[r²SCAN] RbK2AuO2 [Pnnm]: hole mass (along a) = 12 m_e, hole mass (along c) = 13 m_e, hole mass (along b) = 16 m_e
[r²SCAN] CsK2TcO4 [I-42m]: hole mass (in the ab plane) = 37 m_e, hole mass (along c) = 26 m_e
[r2SCAN+rVV10] C6H9Cl3N2O5Sn [P-1]: hole mass (along a) = 32 m_e
[r2SCAN+U] NiTiO3 (nickel titanium trioxide) [P1]: hole mass (at 5° from the normal to the bc plane) = 4.4 m_e, hole mass (at 12° from [01−1]) = 18 m_e, hole mass (at 12° from [011]) = 20 m_e
[r2SCAN+rVV10] RbAuCl2 [P63/mmc]: hole mass (in the ab plane) = 12 m_e, hole mass (along c) = 1.3 m_e
[r²SCAN] Mg2ScPaS6 [R3]: hole mass (in the ab plane) = 2.4 m_e, hole mass (along c) = 2.3 m_e
[r²SCAN] ilmenite sodium metabismuthate [R-3]: hole mass (in the ab plane) = 10 m_e, hole mass (along c) = 17 m_e
[r2SCAN+rVV10] SiP [P-3m1]: hole mass (in the ab plane) = 1.8 m_e, hole mass (along c) = 0.18 m_e
[r2SCAN+rVV10] C28H24N2O2S [C2]: hole mass (along b) = 9.8 m_e, hole mass (at 16° from the normal to the ab plane) = 46 m_e
[r2SCAN+rVV10] CsAg2PSe4 [I222]: hole mass (along b) = 0.39 m_e, hole mass (along c) = 0.50 m_e, hole mass (along a) = 0.52 m_e
[r2SCAN+U] Co3AsO8 [C2/m]: hole mass (at 25° from [101]) = 3.0 m_e, hole mass (at 10° from [10−1]) = 4.1 m_e, hole mass (along b) = 4.6 m_e
[r²SCAN] Tb2Hf2O5S2 [I4/mmm]: hole mass (in the ab plane) = 0.51 m_e
[r²SCAN] Ce2N2Se [P63/mmc]: hole mass (in the ab plane) = 0.95 m_e, hole mass (along c) = 22 m_e
[r²SCAN] SrCa2WN4 [Pmn21]: hole mass (along a) = 2.1 m_e, hole mass (along c) = 2.4 m_e, hole mass (along b) = 7.0 m_e
[r²SCAN] Na3Sm2TmS6 [C2/m]: hole mass (along b) = 1.1 m_e, hole mass (along a) = 1.1 m_e, hole mass (normal to the ab plane) = 1.7 m_e
[r2SCAN+rVV10] C15H14F2N2O [P21212]: hole mass (along c) = 3.3 m_e, hole mass (along a) = 19 m_e
[r²SCAN] Li8TaNb7O24 [R3]: hole mass (in the ab plane) = 4.0 m_e, hole mass (along c) = 8.1 m_e
[r2SCAN+U+rVV10] V3SeI7 [P1]: hole mass (at 22° from the normal to the ab plane) = 1.3 m_e, hole mass (at 13° from b) = 2.3 m_e, hole mass (at 18° from the normal to the bc plane) = 8.1 m_e
[r2SCAN+rVV10] Rb2AgBi [Cmcm]: hole mass (along c) = 1.9 m_e, hole mass (along b) = 2.3 m_e, hole mass (along a) = 4.9 m_e
[r2SCAN+U+rVV10] Tl2Mn2Cl7 [C2/m]: hole mass (at 5° from c) = 0.90 m_e, hole mass (along b) = 2.0 m_e, hole mass (at 5° from the normal to the bc plane) = 5.0 m_e
[r²SCAN] SrNbSbO6 [P-31c]: hole mass (in the ab plane) = 6.9 m_e, hole mass (along c) = 6.6 m_e
[r²SCAN] MgHgS2 [Cm]: hole mass (along b) = 0.81 m_e, hole mass (at 28° from [101]) = 1.3 m_e, hole mass (at 16° from [10−1]) = 3.2 m_e
[r2SCAN+U] Ac2FeCrO6 [P4/mmm]: hole mass (in the ab plane) = 2.8 m_e, hole mass (along c) = 7.8 m_e
[r2SCAN+rVV10] Sr2SiS4 [Ama2]: hole mass (along a) = 1.5 m_e, hole mass (along b) = 1.6 m_e, hole mass (along c) = 2.3 m_e
[r²SCAN] Ba3Ga3N5 [C2/c]: hole mass (at 8° from the normal to the ab plane) = 2.1 m_e, hole mass (along b) = 2.2 m_e, hole mass (at 8° from a) = 6.2 m_e
[r²SCAN] NaZnUN3 [P21/m]: hole mass (at 5° from [101]) = 0.59 m_e, hole mass (along b) = 2.3 m_e, hole mass (at 14° from [10−1]) = 16 m_e
[r²SCAN] BaMnCm2S5 [I4/mcm]: hole mass (in the ab plane) = 2.4 m_e, hole mass (along c) = 1.8 m_e
[r²SCAN] BaPd2SnS4 [C2]: hole mass (along a) = 0.85 m_e, hole mass (along b) = 0.95 m_e, hole mass (normal to the ab plane) = 7.9 m_e
[r2SCAN+rVV10] Np2Br3Cl3 [P-6]: hole mass (along c) = 46 m_e
[r²SCAN] La4Bi2O9 [P1]: hole mass (at 6° from [1−10]) = 1.8 m_e, hole mass (at 5° from [110]) = 5.2 m_e
[r²SCAN] Fr2Np2O7 [C2/m]: hole mass (along b) = 7.5 m_e
[r2SCAN+rVV10] C13H18BrNO2 [P-1]: hole mass (at 10° from [1−11]) = 8.3 m_e, hole mass (at 27° from a) = 19 m_e, hole mass (at 15° from the normal to the ac plane) = 30 m_e